When GeTiCSn in #25 is calculated with DFT-PBE, the electronic density of states near the Fermi level (within about 0.2 eV) is 0.625 states/eV per atom.
We ran DFT (LDA) on In4Ni3Pt in #146 and found that its electronic density of states near the Fermi level (within about 0.2 eV) is 0.419 states/eV per atom.
When an isolated sheet of TiHfSe2Te2 (using the HfZrSe2Te2 cell parameters) is calculated with WC (remark: doubtful), the electronic density of states near the Fermi level (within about 0.2 eV) is 0.242 states/eV per atom.
When IrLaSi3 in #107 (-0.75% isotropic strain within the (110) plane) is calculated with DFT-PBEsol, the electronic density of states near the Fermi level (within about 0.2 eV) is 0.325 states/eV per atom, the energy difference ΔE with respect to the unstrained lattice is 1.561 meV per atom and the mean biaxial stress (tension positive) is -1.859 GPa.
We ran DFT-PBE on Al2NiPt in #123 and found that its electronic density of states near the Fermi level (within about 0.2 eV) is 0.383 states/eV per atom and its mean magnitude of the group velocity on the Fermi surface is 7.563 10⁵ m/s.
We ran rev-vdW-DF2 on SnAuMgAg in #216 (under an applied pressure of 3 GPa) and found that its electronic density of states near the Fermi level (within about 0.2 eV) is 0.309 states/eV per atom and its mean magnitude of the group velocity on the Fermi surface is 8.926 10⁵ m/s.
We ran RPBE on PdPt3Ge4 in #6 (uniaxially strained by -1% along [010]) and found that its electronic density of states near the Fermi level (within about 0.2 eV) is 0.258 states/eV per atom.
We ran DFT-PBE on ZrTaC2 in #187 (under an applied pressure of 6 GPa) and found that its electronic density of states near the Fermi level (within about 0.2 eV) is 0.294 states/eV per atom and its mean magnitude of the group velocity on the Fermi surface is 5.765 10⁵ m/s.
When VCoO4 in #65 (+1% isotropic strain within the (100) plane) is calculated with DFT-PBE, the electronic density of states near the Fermi level (within about 0.2 eV) is 0.537 states/eV per atom, the energy difference ΔE with respect to the unstrained lattice is 2.904 meV per atom and the mean biaxial stress (tension positive) is 5.300 GPa.
When Ba2CuTeO6 in I4/mmm is calculated with DFT (LDA), the electronic density of states near the Fermi level (within about 0.2 eV) is 0.234 states/eV per atom, the spin polarization around the Fermi energy is -21.54 % and the largest atomic spin magnetic moment is 0.449 μB.
When ordered Sn0.5Ge0.5 in #119 (+2.4% (001) biaxial strain, out-of-plane dimension fixed) is calculated with DFT-PBEsol, the electronic density of states near the Fermi level (within about 0.2 eV) is 0.139 states/eV per atom, the energy difference ΔE with respect to the unstrained lattice is 10.60 meV per atom and the mean biaxial stress (tension positive) is 2.459 GPa.
When an isolated sheet of HfTeSe2 is calculated with DFT-PBEsol, the electronic density of states near the Fermi level (within about 0.2 eV) is 0.117 states/eV per atom.
We ran RPBE+D3 on ordered P2S1.5Se1.5 in #8 (+2.4% isotropic strain within the (001) plane) and found that its electronic density of states near the Fermi level (within about 0.2 eV) is 0.131 states/eV per atom.
When PbAl2SrO6 in #123 is calculated with rSCAN, the electronic density of states near the Fermi level (within about 0.2 eV) is 0.521 states/eV per atom.
When Ni3Pd5 in #35 is calculated with DFT-PBE, the electronic density of states near the Fermi level (within about 0.2 eV) is 1.624 states/eV per atom, the spin polarization around the Fermi energy is -76.51 % and the largest atomic spin magnetic moment is 0.902 μB.
We ran revTPSS on MoHfN2 in #164 and found that its electronic density of states near the Fermi level (within about 0.2 eV) is 0.274 states/eV per atom.
We ran DFT-PBE on InNiCo in #156 and found that its electronic density of states near the Fermi level (within about 0.2 eV) is 0.938 states/eV per atom, its spin polarization around the Fermi energy is -45.61 % and its largest atomic spin magnetic moment is 1.107 μB.
We ran vdW-DF-C09 on CuLa in #221 (using the LaAg cell parameters) and found that its electronic density of states near the Fermi level (within about 0.2 eV) is 1.049 states/eV per atom and its mean magnitude of the group velocity on the Fermi surface is 4.488 10⁵ m/s.
We ran DFT-PBEsol on WGeSi in #107 and found that its electronic density of states near the Fermi level (within about 0.2 eV) is 0.150 states/eV per atom, its mean magnitude of the group velocity on the Fermi surface is 4.992 10⁵ m/s, its VRH shear modulus G is 168.4 GPa, its Young's modulus (Voigt–Reuss–Hill average) is 401.1 GPa, its C11 is 391.6 GPa and its C12 is 139.9 GPa.
When B2 YRh in Pm-3m is calculated with optB88-vdW (remark: doubtful), the electronic density of states near the Fermi level (within about 0.2 eV) is 0.557 states/eV per atom and the mean magnitude of the group velocity on the Fermi surface is 4.732 10⁵ m/s.
We ran DFT (LDA) on FeSe in #216 (remark: not the ground state) and found that its electronic density of states near the Fermi level (within about 0.2 eV) is 1.069 states/eV per atom, its mean magnitude of the group velocity on the Fermi surface is 3.574 10⁵ m/s, its spin polarization around the Fermi energy is 2.60 % and its largest atomic spin magnetic moment is 0.363 μB.
We ran DFT-PBEsol on ordered W0.25Mo0.75N in #10 (uniaxially strained by -1% along [010]) and found that its electronic density of states near the Fermi level (within about 0.2 eV) is 0.448 states/eV per atom, its energy difference ΔE with respect to the unstrained lattice is 1.647 meV per atom and its σ (uniaxial, tension positive) is -5.021 GPa.
When ZrHf2N2 in #166 (-1.2% isotropic strain within the (10-10) plane) is calculated with DFT-PBEsol, the electronic density of states near the Fermi level (within about 0.2 eV) is 0.375 states/eV per atom.
We ran DFT (r2SCAN) on Sb2GaAs3 in #119 and found that its electronic density of states near the Fermi level (within about 0.2 eV) is 0.267 states/eV per atom.